Crystal	Symmetry	System	Functional	Remark	Mean electron effective mass [electron masses]	expt.
GeSi7	I-42m	on the lattice of SnSi7	PBE	-	0.35	-
Y3Sc2GaN6	P3m1	-	r2SCAN	-	0.32	-
AlCu2GaO4	P-3m1	-	LDA	-	0.56	-
silver(I) nitrate	R3m	-	LAK	-	0.94	-
indium(I) iodide	-	2D sheet	GLLB-SC	-	0.25	-
β-tridymite silicon dioxide	P63/mmc	-	AM05	-	2.83	SiO2 (amorphous): electron mass = 0.5 m_e (film, tunnelling effective mass, thermally grown thin oxide, Fowler-Nordheim tunnelling)
germanium(IV) sulfide-II	-	-1.5% biaxial strain in the (110) plane, other dimensions held	PBEsol	-	0.73	-
CdO6Sn2Zn	R3	+1.5% biaxial strain in the (10-10) plane, other dimensions held	LDA	-	0.18	-
N11Si6Y3	P4bm	-	PBE	doubtful	1.04	-
CdMg4O5	Cm	-	PBE	-	0.31	-
Sc2GeSnO6	R3	-	r2SCAN	-	0.83	-
AlB2GaN4	P-6m2	-	LDA	-	0.74	-
Se3TeZn4	P-43m	at 4 GPa	PBE	-	0.10	-
lead metaniobate	R3	-	PBEsol	doubtful	3.82	-
BrCl2CsPb	P4/mmm	-1% uniaxial strain along [100]	PBE	-	0.22	-
HfO8Si3	P2/m	-	PBE	-	0.74	-